Computed values

m-HfO2(-111), clean before modification, with 0.8 O nm⁻² converted to 2 Cl each, 1.31 nm² cell
functional: RPBE//r²SCAN+rVV10
ΔV_vac relative to the unmodified surface, referenced to the bulk-like potential in the slab interior: 0.35 eV